Computed values

With PBEsol ΔSCF on r²SCAN+rVV10 geometries, we obtain for a C atom (in C2H3O2; bonded to 3 H and C) of reacted acetic acid (split into C2H3O2 (on Zn) and H (on O)) on hydroxylated (0001) slab of wurtzite ZnO (bridging OH: 5.6 nm⁻²) (at a coverage of 0.92/nm²) (remark: the slab has an unscreened polarization field; the slab's own field lowers the top's lines by roughly 0.2 eV against the substrate's; other products may be lower) an EB(C 1s) (adsorbate-free surface E_vac = 0, calibrated to one experimental line) of 289.00 eV.
With LAK on r²SCAN geometries, we obtain for a Zn atom (bonded to 4 O at 1.89 to 1.99 Å) in glassy InGaZnO₄ (pristine, quenched model 4) (remark: such values missed their lab check; a learned potential made the glass) a ⁶⁷Zn C_Q of 22.7 MHz.